Computed values

Formula, Space group, System, measured, Theory, Result
CsBr, Fm-3m, on the lattice of CsCl, "unstrained CsBr (CsCl structure, Pm-3m): static permittivity = 6.45 (75 K)", LDA, static dielectric constant 5
In2CS, P3m1, -, -, PET-OMat-S (machine-learned potential), formation energy 0.3 eV per atom
Al2CS, R3m, -, -, PBEsol, lowest optical phonon at the zone centre (negative if imaginary) 143.4 cm⁻¹
α-magnesium dichloride, R-3m, ε_biax = -1.2% in the (0001) plane, -, PBE+D2, "energy relative to the unstrained cell 1.759 meV/atom; mean in-plane stress, positive in tension -1.056 GPa"